When BiIrS (bismuth iridium sulfide) [P2<sub>1</sub>3] is calculated with hybrid DFT (HSE06), the computed E<sub>g</sub> is 1.3 eV.
When Cr(OH)F<sub>2</sub>·H<sub>2</sub>O [P2<sub>1</sub>] is calculated with r²SCAN+U+rVV10, the density is 2.88 g/cm3 and the energy relative to competing phases is 19 meV atom⁻¹.
When Nb<sub>2</sub>TeSeBr<sub>6</sub> [P2] is calculated with hybrid DFT (HSE06), the computed min. direct gap is 1.74 eV.
When Cs<sub>2</sub>NaInSb<sub>2</sub> (cesium sodium indium antimonide) [Ibam] is calculated with r²SCAN+rVV10, the magnetic moment is 0.0 μB per atom.
When NiAcO<sub>3</sub> (nickel actinium oxide) [Pm-3m] is calculated with DFT (r2SCAN), the density is 9.40 g/cm3, the energy relative to competing phases is -132 meV atom⁻¹, the cohesive energy is 5.82 eV atom⁻¹ and the density of states at the Fermi energy is 0.11 per eV per atom.
When CeNi<sub>4</sub>Cd intermetallic [F-43m] is calculated with DFT (r2SCAN), the computed E<sub>g</sub> is 0.0 eV.
When sodium orthothiosilicate [P-43m] is calculated with r²SCAN+rVV10, the magnetic moment is 0.0 μB per atom.
We ran DFT (r2SCAN) on Cu<sub>4</sub>Cs<sub>2</sub>ClF<sub>11</sub> [Pnn2] and found that its volume per atom is 16 Å3/atom.
We ran hybrid DFT (HSE06) on CeHg<sub>2</sub>F<sub>8</sub> (cerium mercury fluoride) [I-42m] and found that its computed min. direct gap is 3.71 eV.
When Bi<sub>2</sub>TlO<sub>4</sub>I [P4/mmm] is calculated with r²SCAN+rVV10, the ΔE<sub>f</sub> is -1.1 eV atom⁻¹.
When Li<sub>6</sub>Tc<sub>4</sub>O<sub>17</sub> (lithium technetium oxide) [R-3] is calculated with DFT (r2SCAN), the O Bader charge is -0.94 e.
We ran RPBE against the same structure on PbCsAsO<sub>4</sub> [Pnma] (compare: structure) and found that its RPBE energy relative to the lower-energy structure reported for its trial is 81 meV atom⁻¹.
When Ta<sub>2</sub>Os<sub>2</sub>Ga intermetallic [R-3m] is calculated with DFT (r2SCAN), the compression modulus is 261 GPa.
When caesium phosphate [P2<sub>1</sub>/m] is calculated with DFT (r2SCAN), the magnetic moment is 0.0 μB per atom.
We ran hybrid DFT (HSE06) on lithium ferrite [F-43m] and found that its electronic band gap at the HSE06 level is 2.44 eV. In experiments on Li0.5Fe2.5O4 (alloy, spinel), the optical gap is 2.4 eV (absorption edge, (111) epitaxial film on Al2O3 (0001)).
When Rb3Mo7S14F3 [R3] (no spin) is calculated with r²SCAN+rVV10, the volume per atom is 21 Å3/atom.
We ran DFT (r2SCAN) on d-type potassium copper trifluoride and found that its largest site-resolved magnetic moment is 0.73 μ_B, its net magnetization is 0.00 T and its ferromagnetic stabilization energy relative to the lowest competing magnetic order is -52 meV per magnetic atom. In experiments on it, the ordered moment is 0.46 μB (tetragonal polytype, P4/mbm, for Cu).
When MgTi<sub>3</sub>O<sub>5</sub> (magnesium titanium oxide) [Cm] is calculated with DFT (r2SCAN), the computed E<sub>g</sub> is 0.0 eV.
We ran DFT (r2SCAN) on Na4Al2Si4O12(O2) [Fmm2] and found that its magnetic moment is 0.0 μB per atom.
We ran r²SCAN+rVV10 on RbCaSb (rubidium calcium antimonide) [P-6m2] and found that its volume per atom is 44 Å3/atom.
We ran DFT (r2SCAN) on W<sub>4</sub>MnFeB<sub>4</sub> (tungsten manganese iron boride) [P4/m] and found that its magnetic moment is 0.0 μB per atom.
When AlVN<sub>2</sub> (aluminum vanadium nitride) [R-3m] is calculated with DFT (r2SCAN), the shear modulus G is 220 GPa and the tensile modulus is 520 GPa.
We ran DFT (r2SCAN) on Ni<sub>20</sub>Be<sub>3</sub>B<sub>6</sub> (nickel beryllium boride) [Fm-3m] (substrate: Si(001)) and found that its lattice mismatch strain with Si(001) at the best simple match is 6.3 %, its strain ε of the best symmetry-retaining coincidence lattice with Si(001) is 6.3 % and its lattice mismatch strain with Si(001) for the best simple match that retains symmetry is 6.3 %.
We ran hybrid DFT (HSE06) on NbRb<sub>2</sub>HO<sub>3</sub> [I4mm] and found that its ΔE<sub>f</sub> is -1.9 eV atom⁻¹.